Task: estimate the HSE06 on r²SCAN geometries result for an In atom (with a share of the trapped electrons; neighbours O at 2.11, 2.18, 2.18 and 2.30 Å; nearest metal In at 2.89 Å; 2.71 Å from the defect) at interstitial H (charge -1; as a hydroxyl; nearest metals Ga at 2.4 Å, Ga at 2.7 Å, In at 2.7 Å, Ga at 2.8 Å and Ga at 3.1 Å) in amorphous indium gallium zinc oxide with an atomic ratio of In:Ga:Zn = 2:1:1 (remark: such values missed their lab check, which had only other elements; a learned potential made the glass; the structure isn't a minimum in HSE06; it may ionize in a larger cell; metals trap two of the electrons, and in HSE06 such forms are almost never as stable as charge +1).
Answer: quadrupole coupling constant C_Q of ¹¹⁵In 271 MHz and asymmetry parameter of the nuclear quadrupole interaction 0.50

Q: What does r²SCAN with semicore states give for an In atom (bonded to 6 O at 2.09 to 2.38 Å) in am-InGaZnO<sub>4</sub> (defect-free, quenched sample 5) (remark: such values missed their lab check, which had only other elements; a learned potential made the glass)?
A: The quadrupole coupling constant C_Q of ¹¹⁵In is 291 MHz.